Simulation summary

PBEsol run on Si3C (space group Imm2), neutral H interstitial, 40-atom cell, Si-rich finished: formation energy E_f = 0.5 eV